Simulation summary

1. an O vacancy with added 2 F near the interface of amorphous ZrO2 on amorphous Al2O3, 0.1 Å into the amorphous Al2O3 from interface 1: DFT-HSE06 (remark: one site in one model; the defect moves or rebonds away from this site; a lower structure may be missing; a nearby site is lower; a lower state of another sort isn't counted; includes a wider rearrangement of the stack; its depth differs with its charge; not checked against measurements) E_b relative to 2 free F atoms (positive if bound), at fixed charge q = +2 4.05 eV, energy required to remove 2 F as free atoms, with E_F at the VBM of amorphous ZrO2 4.05 eV
2. bare W(110) slab, one impact of a neutral 5 eV H atom, incident along the normal, on a line that passes 0.87 Å from W at the top and 0.84 Å from W 2.1 Å below the top, slab at 0 K, depths below the host's highest atom, negative above it: r²SCAN molecular dynamics (remark: one trajectory, not a mean; leaves out the loss to the electrons, which may be larger) projectile kinetic energy E_k at time 0.3 fs 5.57 eV, projectile kinetic energy E_k at time 2.1 fs 6.74 eV, projectile kinetic energy E_k at time 3.8 fs 7.33 eV, projectile kinetic energy E_k at time 5.7 fs 3.90 eV, projectile kinetic energy E_k at time 6 fs 3.67 eV, projectile kinetic energy E_k at time 7.8 fs 7.01 eV
3. wurtzite gallium(III) nitride in #186, beryllium-aluminum pair (Be_Ga–Al_Ga), charge 0, spin 1/2, about Cs symmetry, nucleus: Ga with 4 N at 1.94 to 1.95 Å, 4.36 Å from the atom with the most spin, mean of 2 alike: DD-PBE0 on HSE06 geometries (remark: the isotropic part lacks core polarization) Fermi contact term for ⁶⁹Ga -5.98 MHz, anisotropic part (A∥ − a_iso)/2 of the ⁶⁹Ga hyperfine interaction 0.83 MHz
4. reactant-side complex (gas-phase protolysis, SnCl2 + CH3SH → Sn(CH3S)Cl + HCl), singlet: ωB97X-D3(BJ) Sn–Cl separation for the bond that undergoes scission in the reaction 2.40 angstrom, MBO of the Sn–Cl bond that breaks in the reaction 0.88, H–S separation for the bond that undergoes scission in the reaction 1.34 angstrom, MBO of the H–S bond that breaks in the reaction 0.95, distance between the Sn and S atoms that become bonded in the reaction 2.77 angstrom, Mayer bond order for the tin–sulfur bond established in the course of the reaction 0.44
5. MoN in Pnma, Ir migration by the vacancy mechanism, on Mo's site, paired with a vacancy of Mo, axes b < c < a: optB86b-vdW on r²SCAN geometries (remark: not checked against measurements; the perfect host can distort, which makes this less sure; activation energies built on it missed their lab check) migration barrier E_m (∥ [010]) 3.07 eV, upper bound on the barrier to 3D long-range migration, E_m 3.12 eV, highest saddle-point energy for solute jumps, relative to the most stable solute–vacancy pair 1.95 eV
6. AlHBr* → AlH* + Br* step on Al-terminated D0₂₃-ZrAl3(110): rev-vdW-DF2 (remark: this method missed its lab check) activation energy from the adsorbed reactant 0.14 eV
7. N-on-O substitutional defect near the amorphous SiO2/amorphous InGaZnO4 heterointerface, 5.5 Å into the amorphous SiO2 from interface 1, at a site bonded to 2 Si: DFT-HSE06 (remark: one site in one model) M_tot (spin) for charge state +2 1 μB, d(N–O), shortest bond of the N atom, q = +2 1.413 angstrom, IAO partial charge on N (charge state +2) -0.29 e, Hirshfeld spin on the main spin-bearing atom, N, q = +2 0.76 μB
8. HfZrO4 in Pc, Y on Hf's site next to a vacancy of O, polar orthorhombic phase, Hf and Zr in alternate (001) planes, charge 0, spin 1/2, on the O site with 2 Hf and 1 Zr at a mean 2.11 Å, about C1 symmetry, nucleus: Hf with 6 O at 2.02 to 2.22 Å, 3.6 Å from the atom with the most spin: r²SCAN on HSE06 geometries (remark: the isotropic part lacks core polarization) Hf-177 isotropic HFCC 54.3 MHz, axial part (A∥ − A_iso)/2 of the ¹⁷⁷Hf hyperfine tensor 7.74 MHz
9. reaction Si2H6* → SiH3SiH2* + H* on Ru/Si-terminated CsCl-type RuSi(110) precovered with 14.4 Si per nm², 0.97 nm² cell: harmonic transition-state theory on RPBE//rev-vdW-DF2 log10 of the reactive uptake coefficient per gas-surface collision at T = 300 °C -12.1
10. aqueous half-reaction [VO2F(OH)]⁻ + H2O + e⁻ ⇌ [VOF(OH)3]²⁻: LC-ωPBE-D3(BJ)/SMD//B3LYP-D4 with no outer waters and a literature proton hydration energy (remark: the same calculation in ωB97M-V/SMD missed its lab check; the method's mean absolute error on like measurements is 0.44 V) standard redox potential (vs. SHE) -0.45 V
11. Au substituting for Cu at the Σ5 (210)[001] symmetric tilt grain boundary in fcc Cu, one Au atom per 0.14 nm² of boundary, pulled along its normal at 0 K with the lateral lattice held, 30-site bicrystal 3.6 Å across at its narrowest with boundaries 12 Å apart, strain counted from the clean bicrystal's length, tension positive: DFT-PBEsol normal stress at 18% strain 19.3 GPa, normal stress at 21% strain 20.6 GPa, normal stress at 24% strain 21.0 GPa
12. polar orthorhombic (Pca21) Hf0.5Zr0.5O2 with Y on 12.5% of the cation sites and compensating vacancies on 3.12% of the O sites, (111) film at +2% biaxial strain, one quasi-random Hf14Zr14Y4O62 cell, uniform polarization reversal with oxygen crossing the cation planes, through Pbcm: DFT-r2SCAN (remark: the same calculation in r2SCAN+rVV10 missed its lab check; the polar phase is strongly distorted; real films switch at far lower fields) intrinsic E_c from the steepest slope of the path (forward) 22.4 MV/cm, intrinsic E_c from the steepest slope of the path (backward) 24.3 MV/cm